Calculated properties

Calculations on Cu6AlGe [P-6m2] with DFT-r2SCAN yield a ρph(300 K) in the ab plane of 7.151 uOhm cm, a ρc (phonon-limited, 300 K) of 5.432 uOhm cm, a λ of 0.303 and an electronic mean free path at T = 300 K of 13.94 nm. With DFT-r2SCAN, we obtain for LaAuSi2 [R-3m] (on the lattice of LaRhSi2) a ρph(300 K) in the ab plane of 28.63 uOhm cm, a ρc (phonon-limited, 300 K) of 42.03 uOhm cm, a λ of 0.190 and an electronic mean free path at T = 300 K of 19.43 nm. With DFT-r2SCAN, we obtain for TaWMoN3 [R3] a ρph(300 K) in the ab plane of 36.39 uOhm cm, a ρc (phonon-limited, 300 K) of 29.86 uOhm cm, a λ of 1.245 and an electronic mean free path at T = 300 K of 2.330 nm. With DFT-PBEsol, we obtain for Nb4Al3 [P6/mmm] a ρph(300 K) in the ab plane of 79.62 uOhm cm, a ρc (phonon-limited, 300 K) of 38.08 uOhm cm, a λ of 0.881 and an electronic mean free path at T = 300 K of 2.110 nm. With DFT-r2SCAN, we obtain for Sc2MgZn [P4/mmm] (at the lattice parameters of Sc2AgZn) a ρph(300 K) in the ab plane of 31.87 uOhm cm, a ρc (phonon-limited, 300 K) of 35.64 uOhm cm, a λ of 0.296 and an electronic mean free path at T = 300 K of 4.189 nm. Calculations on LaPt2As2 [I4/mmm] with DFT-r2SCAN yield a ρph(300 K) in the ab plane of 23.77 uOhm cm, a ρc (phonon-limited, 300 K) of 52.34 uOhm cm, a λ of 0.787 and an electronic mean free path at T = 300 K of 4.772 nm. With DFT-r2SCAN, we obtain for Ti6Si2C [P-62m] a ρph(300 K) in the ab plane of 57.27 uOhm cm, a ρc (phonon-limited, 300 K) of 8.439 uOhm cm, a λ of 0.160 and an electronic mean free path at T = 300 K of 10.53 nm. Calculations on YNiCuSi2 [I-4m2] with DFT-PBEsol yield a ρph(300 K) in the ab plane of 12.55 uOhm cm, a ρc (phonon-limited, 300 K) of 7.752 uOhm cm, a λ of 0.266 and an electronic mean free path at T = 300 K of 11.56 nm.